formula	symmetry	system	method	thermoelectric power at 900 K and a carrier density of 1e+18 cm⁻³ [μV/K]	thermoelectric power at 900 K and a carrier density of 1e+19 cm⁻³ [μV/K]	thermoelectric power at 900 K and a carrier density of 1e+20 cm⁻³ [μV/K]	thermoelectric power at 900 K and a carrier density of 1e+21 cm⁻³ [μV/K]
monoclinic ScGaAl₂O₆	C2/c	p-type carriers	r2SCAN + spin-orbit coupling	799	600	402	204